- KScS2 (space group R-3m): DFT-HSE06 ε_inf 4.79, RI 2.19, linear birefringence 0.304, reflectivity below the band gap 0.139, optical polarizability 12.3 Å³ per formula unit
- Cu2GeO3 (space group Cc): DFT-r2SCAN elastic stiffness constant C11 80.3 GPa, elastic stiffness constant C12 61.2 GPa, elastic stiffness constant C13 73.0 GPa, elastic stiffness constant C22 95.6 GPa, elastic stiffness constant C23 91.5 GPa, elastic stiffness constant C33 174 GPa
- ZnTaO3 (space group P-1): DFT-r2SCAN calculated minimum direct energy gap 2.38 eV, calculated E_g^SOC 2.09 eV
- hexagonal Laves phase ScRu2: DFT-r2SCAN average vibrational frequency of the scandium atoms 190 1/cm, average vibrational frequency of the ruthenium atoms 152 1/cm
- ZnScF5 (space group C2/c), electron transport: r2SCAN + SOC Seebeck coefficient α for a doping density of 1e+18/cm³ at 300 K -456 μV K⁻¹, Seebeck coefficient α for a doping density of 1e+19/cm³ at 300 K -262 μV K⁻¹, Seebeck coefficient α for a doping density of 1e+20/cm³ at 300 K -97 μV K⁻¹, Seebeck coefficient α for a doping density of 1e+21/cm³ at 300 K -46 μV K⁻¹
- Mo2C (space group P-31m): DFT-r2SCAN intrinsic resistivity at 300 K 49 uOhm cm [measured: Mo2C (phase not stated): resistivity = 71 μΩ cm]
- ordered CaMgGe0.5Si0.5 (space group P4mm), holes: HSE06 + SOC max. power factor/τ (T = 300 K) 23 ×10¹⁰ W/(m K² s), max. power factor/τ (T = 600 K) 47 ×10¹⁰ W/(m K² s), max. power factor/τ (T = 900 K) 65 ×10¹⁰ W/(m K² s)
- RuSiP3O11 (space group R-3c): DFT-r2SCAN E above hull 19 meV per atom, cohesion energy 5.48 eV atom⁻¹, density 3.40 g/cm³
- Ca2ZrWO6 (space group P21/c): r2SCAN+U and HSE06 static dielectric constant κ 22
- Ba2CdReO6 (space group Fm-3m): DFT-r2SCAN (remark: has imaginary modes) most negative phonon frequency -426 1/cm
- Ba4In2Te2S5 (space group P4/mbm): r2SCAN+rVV10 phonon cutoff frequency 359 1/cm, frequency of the highest longitudinal optical (LO) mode at the Γ point 359 1/cm, first moment of the normalized phonon density of states 137 1/cm, Debye characteristic temperature from the first moment of the phonon spectrum 263 K, width of the widest forbidden frequency range between phonon bands 80 1/cm, vibrational energy at 0 K 25.5 meV per atom
- ordered LiBa0.5Ca0.5P (space group P-3m1): DFT-r2SCAN u_rms of Li along c at 298 K 0.219 Å, u_rms of Li perpendicular to c at 298 K 0.115 Å, u_rms of Ba along c at 298 K 0.105 Å, u_rms of Ba perpendicular to c at 298 K 0.110 Å, u_rms of Ca along c at 298 K 0.101 Å, u_rms of Ca perpendicular to c at 298 K 0.120 Å
- AuIr(SO4)2 (space group C2/m): DFT-r2SCAN (remark: has imaginary modes; without LO-TO splitting) top zone-centre optical mode 1244 1/cm
- Y7ScO12 (space group C2/c), electron transport: HSE06 + SOC Seebeck coefficient α for a doping density of 1e+18/cm³ at 300 K -424 μV K⁻¹, Seebeck coefficient α for a doping density of 1e+19/cm³ at 300 K -232 μV K⁻¹, Seebeck coefficient α for a doping density of 1e+20/cm³ at 300 K -80 μV K⁻¹, Seebeck coefficient α for a doping density of 1e+21/cm³ at 300 K -18 μV K⁻¹
- Sr4Cr3O10 (space group I4/mmm): r2SCAN+U percentage lattice strain Δa/a at 1% volume dilatation 0.35, percentage lattice strain Δc/c at 1% volume dilatation 0.31
- CsYZnSe3 (space group Cmcm), holes: r2SCAN + SOC Seebeck coefficient α for a doping density of 1e+18/cm³ at 300 K 489 μV K⁻¹, Seebeck coefficient α for a doping density of 1e+19/cm³ at 300 K 296 μV K⁻¹, Seebeck coefficient α for a doping density of 1e+20/cm³ at 300 K 133 μV K⁻¹, Seebeck coefficient α for a doping density of 1e+21/cm³ at 300 K 32 μV K⁻¹
- ordered TiGe1.5Si0.5 (space group C2221): DFT-r2SCAN percentage lattice strain Δa/a at 1% volume dilatation 0.37, percent change in lattice parameter b per 1% change in volume 0.41, percentage lattice strain Δc/c at 1% volume dilatation 0.23
- otavite (CdCO3): DFT-r2SCAN frequency of the highest polar LO mode 1546 1/cm
- Li2CaGeO4 (space group I-42m): DFT-r2SCAN heat capacity per unit mass at constant volume and 298 K 0.766 J/(g K)
- CsFeO2 (space group Fd-3m): r2SCAN+U d_NN(Fe–O) 1.85 Å, d_NN(Cs–O) 3.54 Å
- Ba2VO2F5 (space group P-1), holes: HSE06 + SOC (remark: The holes are so heavy that they may hop rather than move in bands, which the calculation assumes) Seebeck coefficient α for a doping density of 1e+18/cm³ at 900 K 803 μV K⁻¹, Seebeck coefficient α for a doping density of 1e+19/cm³ at 900 K 605 μV K⁻¹, Seebeck coefficient α for a doping density of 1e+20/cm³ at 900 K 406 μV K⁻¹, Seebeck coefficient α for a doping density of 1e+21/cm³ at 900 K 205 μV K⁻¹
- La2Ta3O8S2 (space group Pnnm), at 300 K: DFT-r2SCAN phonon frequency below which 50% of the heat is carried for a grain size of 100 nm 60 1/cm, phonon frequency below which 90% of the heat is carried for a grain size of 100 nm 270 1/cm
- ordered Sn0.875Ge0.125O2 (space group Immm): DFT-r2SCAN coefficient of thermal expansion (CTE) in the a direction at 300 K 3.9 10⁻⁶/K, b-axis CTE at 300 K 4.4 10⁻⁶/K, c-axis CTE at 300 K 3.6 10⁻⁶/K
- Ca3V2Si3O12 (space group P-1): r2SCAN+U and PBEsol+U frequency of the highest polar LO mode 979 1/cm